First-principles data

Tl$_{2}$CdSiTe$_{4}$ (I$\bar{4}$2m), temperature: 300, doping: 20 by a constant relaxation time in r2SCAN with spin-orbit coupling → Seebeck coefficient at room temperature and an electron concentration of 10²⁰ cm⁻³ in the constant relaxation time approximation -112 uV/K, Seebeck coefficient at room temperature and a hole concentration of 10²⁰ cm⁻³ in the constant relaxation time approximation 92 uV/K
barium zinc antimonide Ba$_{2}$ZnSb$_{2}$ (Ibam), temperature: 300, doping: 20 by a constant relaxation time in r2SCAN with spin-orbit coupling → Seebeck coefficient at room temperature and an electron concentration of 10²⁰ cm⁻³ in the constant relaxation time approximation -154 uV/K, Seebeck coefficient at room temperature and a hole concentration of 10²⁰ cm⁻³ in the constant relaxation time approximation 110 uV/K